According to DFT-r2SCAN, orthorhombic Ti3Nb2N5 in Immm ((001) biaxial strain, ε = +2%) (remark: doubtful) has an energy relative to the unstrained cell of 12.67 meV/atom.

According to DFT-PBE, rhombohedral HfZr2Nb2O10 in R-3m ((0001) biaxial strain, ε = -2%) (remark: doubtful) has a density of states within about 0.4 eV of the Fermi level of 0.505 states/eV per atom.

At the DFT-PBE level, Sr2ZrTiO6 in P4/mmm shows a calculated band gap of 2.32 eV.

At the DFT-PBE level, hexagonal ordered Hf0.5Zr0.5N in P-6m2 shows a density of states within about 0.4 eV of the Fermi level of 0.266 states/eV per atom and an energy relative to the P3m1 order of 0.667 meV/atom.

At the DFT-PBE level, hexagonal BaAs2 in P6/mmm (in the unit cell of BaSi2) shows a density of states within about 0.2 eV of the Fermi level of 0.323 states/eV per atom.

According to WC, trigonal Na2LiGa3S3Se3 in P31m (P31m-ordered, unlike-pair fraction 33%) (remark: doubtful: it includes the strain energy of another functional's geometry) has a formation energy of -0.81 eV/atom.

According to HSE03, tetragonal ordered Ba0.5Sr0.5ZrO3 in P4/mmm (remark: doubtful: it includes the strain energy of another functional's geometry) has an energy relative to the Amm2 order of 2.259 meV/atom.

At the AM05 level, rhombohedral Fe4CoNi2 in R-3m (remark: doubtful: it includes the strain energy of another functional's geometry) shows a formation energy of 0.08 eV/atom.

According to revPBE, monoclinic ordered GaP0.5As0.5 in Cm ((010) biaxial strain, ε = +3.6%) (remark: doubtful: the gap is so narrow that the bands may be crossed or inverted) has a calculated smallest direct gap of 0.332 eV. Measurements on GaP0.5As0.5 (alloy, F-43m) find a smallest direct gap of 2.04 eV (polycrystal, 1e+17 carriers per cm³, 300 K, electroreflectance).

At the vdW-DF2 level, Ti3VB4 in Pm (+3% biaxial strain in the (001) plane, other dimensions held) shows a density of states within about 0.2 eV of the Fermi level of 0.583 states/eV per atom, an energy relative to the unstrained cell of 29.02 meV/atom and a mean in-plane stress, positive in tension of 13.03 GPa.

At the DFT (LDA) level, Ge2SbGaTe5 in P3m1 (-1.6% biaxial strain in the (0001) plane) shows a density of states within about 0.2 eV of the Fermi level of 0.332 states/eV per atom.

At the DFT-PBE level, rhombohedral NiSnO3 (nickel stannate) in R-3 (remark: doubtful) shows a hole mass (harmonic mean over directions) of 6.628 m_e.

According to DFT-PBE, hexagonal lanthanum(III) chloride in P6_3/m has a volume of 27.4 Å³/atom.

According to DFT-PBE, wurtzite zinc(II) selenide in P6_3mc has a hole mass (harmonic mean over directions) of 0.268 m_e. Experiment gives ZnSe (zincblende, F-43m) a hole mass of 0.6 m_e (300 K).

At the DFT-PBEsol level, Pb2Cd2SeTe3 in Pmmm (remark: doubtful) shows a density of states within about 0.2 eV of the Fermi level of 0.213 states/eV per atom.

At the WC level, trigonal PbSi5C6 in P31m shows a volume of 11.4 Å³/atom.

At the DFT-PBEsol level, half-Heusler TiCoAs (external pressure of 2.5 GPa) shows a volume of 14.0 Å³/atom.

According to MACE-MPA-0 (machine-learned potential), tetragonal YScTa2O8 in I-4 has a lowest optical phonon at the zone centre (negative if imaginary) of 58.84 cm⁻¹.

According to DFT-PBEsol, trigonal ScYAl2O6 in P-3m1 ((11-20) biaxial strain, ε = +1.6%) has a hole mass (harmonic mean over directions) of 1.171 m_e, an energy relative to the unstrained cell of 5.216 meV/atom and a mean in-plane stress, positive in tension of 4.872 GPa.

At the DFT (LDA) level, orthorhombic Cd2HgSTe2 in Imm2 (uniaxially strained by -1.6% along [001]) shows a volume of 30.3 Å³/atom.

According to DFT (LDA), monoclinic Cd2ZnO3 in C2/m has a volume of 12.9 Å³/atom.

At the mBJ level, cubic KLaHf2O6 in Fm-3m (in the unit cell of KLaTi2O6) (remark: doubtful) shows a hole mass (harmonic mean over directions) of 1.465 m_e.

At the LDA (VWN) level, cubic AuCd in Pm-3m (in the unit cell of AuZn) shows a density of states within about 0.2 eV of the Fermi level of 0.220 states/eV per atom.

According to DFT-PBEsol, a two-dimensional (2D) nanosheet of ZrS2 (zirconium(IV) sulfide) (remark: without LO-TO splitting) has a highest zone-center phonon frequency of 342 cm-1.